First-principles data

Formula & System & Theory & Remark & Result \\
\hline
elementary step SiH3Cl* → Cl* + SiH3* on an Si-terminated MnP-type RhSi(011) slab (lattice setting b < a < c) carrying 12.6 preadsorbed Si per nm² & cell cross-section 1.58 nm^2 & rev-vdW-DF2 & this method missed its lab check on clean surfaces' barriers; the search may have missed a lower arrangement of the layer & reaction barrier measured from the adsorbed reactant 0.46 eV; ETS relative to the gas-phase reactant 0.11 eV \\
the reaction MoBr4* → MoBr3* + Br* on Si-terminated tetragonal MoSi2(112) precovered with 4.0 N(CH3)2 per nm² & 1.24 nm² cell & RPBE//rev-vdW-DF2 & an adsorbed state may be short-lived; the surface itself rearranges; the layer rearranges into a higher form than its reference, and a lower one may exist; the path may rise further; only an estimate, as no saddle converged; the reactant is unbound in this method, so this means little & reaction barrier measured from the adsorbed reactant 3.66 eV \\
the reaction Al(iPr-amd)I* → Al(iPr-amd)* + I* on Al/Cu-terminated η2-CuAl(001) (axes b < c < a) & iPr-amd: N,N'-diisopropylacetamidinate & r2SCAN+rVV10//rev-vdW-DF2 & the same calculation in rev-vdW-DF2 missed its lab check; the top lies below the separated reactants or products & reaction barrier measured from the adsorbed reactant 0.63 eV \\
surface reaction Rh(CH2CHCH2)3_ads → Rh(CH2CHCH2)2(CH2CHCH)_ads + H_ads on Rh(211) with 7.3 × 10¹⁴ cm⁻² of preadsorbed CO & cell cross-section 1.78 nm^2 & r2SCAN+rVV10//rev-vdW-DF2 & the same calculation in rev-vdW-DF2 missed its lab check on clean surfaces' barriers; an adsorbed state may be short-lived; the barrier may be too high, as the path starts above the reactants' lowest state; the slab's lower magnetic state isn't used & reaction barrier measured from the adsorbed reactant 0.82 eV \\
reaction AlH(CH3)2* → Al(CH3)2* + H* on Al-terminated γ-TiAl(110) precovered with 4.4 N(CH3)2 per nm² & cell cross-section 1.37 nm^2 & RPBE//rev-vdW-DF2 & the layer rearranges into a higher form than its reference, and a lower one may exist; an adsorbed state may be short-lived; the reactant is unbound in this method, so this means little & reaction barrier measured from the adsorbed reactant 0.02 eV \\
dissociation of adsorbed CHOH into adsorbed HCO and H on the Si/Ti-terminated Ti5Si3(0001) surface & - & RPBE//rev-vdW-DF2 & the program warned about an electronic state & reaction barrier measured from the adsorbed reactant 0.61 eV \\
CH3N(CH2)CH3(ads) → CH3N(CH2)CH2(ads) + H(ads) on Al/Cu-terminated θ-CuAl2(101) & - & optB88-vdW//rev-vdW-DF2 & the same calculation in rev-vdW-DF2 missed its lab check & reaction barrier measured from the adsorbed reactant 1.17 eV \\
surface reaction RuO4_ads → RuO3_ads + O_ads on Ru(10-15) with 14.8 × 10¹⁴ cm⁻² of preadsorbed H & cell cross-section 1.35 nm^2 & RPBE//rev-vdW-DF2 & the layer rearranges into a higher form than its reference, and a lower one may exist; the layer has a lower arrangement that the search missed; further bonds break past the saddle & reaction barrier measured from the adsorbed reactant 0.20 eV \\
SiHCl3(ads) → SiHCl2(ads) + Cl(ads) on TiSi2(111) (C54 phase, Si termination, Si precoverage 8.8 nm⁻²) & cell cross-section 1.36 nm^2 & rev-vdW-DF2 & this method missed its lab check on clean surfaces' barriers & reaction barrier measured from the adsorbed reactant 0.83 eV; reverse barrier referenced to the products adsorbed separately 1.30 eV; ETS relative to the gas-phase reactant 0.44 eV \\
dissociation of adsorbed RuHCl(CO)3 into adsorbed RuCl(CO)3 and H on the Al/Ru-terminated RuAl(110) surface & - & rev-vdW-DF2 & this method missed its lab check & reaction barrier measured from the adsorbed reactant 0.12 eV \\
elementary step CO2* → CO* + O* on CO-precovered Mo(321) (9.0 CO/nm²) & cell cross-section 1.11 nm^2 & optB88-vdW//rev-vdW-DF2 & the same calculation in rev-vdW-DF2 missed its lab check on clean surfaces' barriers; the layer rearranges into a higher form than its reference, and a lower one may exist; the layer has a lower arrangement that the search missed; the barrier may be far too high, as the path may not begin at the reactant's lowest pose; the search may have missed a lower arrangement of the layer & reaction barrier measured from the adsorbed reactant 0.61 eV \\
IrF dissociation step (IrF(a) → Ir(a) + F(a)) on Ir(111) with an existing nitrogen adlayer of 3.9 atoms/nm² & cell cross-section 1.03 nm^2 & RPBE//rev-vdW-DF2 & - & reaction barrier measured from the adsorbed reactant 1.65 eV; reverse barrier referenced to the products adsorbed separately 0.46 eV; transition-state destabilization relative to the clean surface, both energies referenced to the gas (positive = less stable) 0.78 eV \\
the reaction SiClN(C(CH3)(NCH3))(CH3)* → Me-amd* + SiCl* on Co/Si-terminated CoSi2(110) & Me-amd: N,N'-dimethylacetamidinate & rev-vdW-DF2 & this method missed its lab check & reaction barrier measured from the adsorbed reactant 0.36 eV \\
the reaction ZrCl3* → ZrCl2* + Cl* on Al-terminated D023-ZrAl3(110) & - & optB88-vdW//rev-vdW-DF2 & the same calculation in rev-vdW-DF2 missed its lab check & reaction barrier measured from the adsorbed reactant 0.39 eV \\
the reaction Hf(N(CH3)2)4(NH2)* → Hf(N(CH3)2)4* + NH2* on Hf/N-terminated HfN(100) & - & RPBE//rev-vdW-DF2 & - & reaction barrier measured from the adsorbed reactant 0.94 eV \\
loss of N(CH3)2 from cyclopentadienyl Al(N(CH3)2)2(Cp)* to give Al(N(CH3)2)(Cp)* and N(CH3)2* on the Al termination of Ni2Al3(10-11) & - & RPBE//rev-vdW-DF2 & an adsorbate's ring lies on the surface, and has nearly left its metal & reaction barrier measured from the adsorbed reactant 0.86 eV \\
reaction SiC(CH3)(NCH3)2* → Me-amd* + Si* on Ni/Si-terminated NiSi(010) (axes b < a < c) & Me-amd: N,N'-dimethylacetamidinate & RPBE//rev-vdW-DF2 & the surface itself rearranges; a pose that displaces a surface atom is lower & reaction barrier measured from the adsorbed reactant 0.23 eV \\
the reaction CH3CCHCCH2* → CH3CCHCCH* + H* on Al-terminated NiAl(100) & - & RPBE//rev-vdW-DF2 & - & reaction barrier measured from the adsorbed reactant 1.12 eV \\
SiH3N(CH3)2* → SiH2N(CH3)2* + H* on I-precovered, Si-terminated Mo3Si(110) (5.9 I/nm²) & cell cross-section 1.35 nm^2 & optB88-vdW//rev-vdW-DF2 & the same calculation in rev-vdW-DF2 missed its lab check on clean surfaces' barriers; the layer rearranges into a higher form than its reference, and a lower one may exist; getting through the layer probably has a higher barrier & reaction barrier measured from the adsorbed reactant 1.23 eV; ETS relative to the gas-phase reactant 0.72 eV \\
elementary step SiH4* → SiH3* + H* on the Co/Si-terminated CoSi(100) surface precovered by 2.6 acac nm⁻² & 1.56 nm² cell, acac: acetylacetonate & RPBE//rev-vdW-DF2 & the barrier may be too high, as the path starts above the reactants' lowest state & reaction barrier measured from the adsorbed reactant 0.56 eV; reverse barrier referenced to the products adsorbed separately 0.05 eV \\
reaction TaH2(NH3)Cp2* → TaH(NH3)Cp2* + H* on N-terminated ε-TaN(10-11) & - & optB88-vdW//rev-vdW-DF2 & the same calculation in rev-vdW-DF2 missed its lab check; an adsorbate's ring lies on the surface, and has nearly left its metal & reaction barrier measured from the adsorbed reactant 0.51 eV \\
Co(CO)4* → Co(CO)3* + CO* on the (110) face of CoAl, Al/Co-terminated, with 2.2 CH3CH(CH2)CH3 nm⁻² preadsorbed & cell cross-section 0.91 nm^2 & RPBE//rev-vdW-DF2 & it may split as it lands & reaction barrier measured from the adsorbed reactant 0.04 eV \\
MoO2(ads) → MoO(ads) + O(ads) on Si-terminated Mo5Si3(110) & - & r2SCAN+rVV10//rev-vdW-DF2 & the same calculation in rev-vdW-DF2 missed its lab check; the saddle has no imaginary mode on a rigid slab & reaction barrier measured from the adsorbed reactant 0.36 eV \\
cyclo[C(CH3)(SiH3)CHCHCHCH]* → (MeCp)* + SiH3* on the Si-terminated HfSi(210) surface (axes b < c < a) & - & r2SCAN+rVV10//rev-vdW-DF2 & the same calculation in rev-vdW-DF2 missed its lab check & reaction barrier measured from the adsorbed reactant 0.40 eV; ETS relative to the gas-phase reactant -1.72 eV \\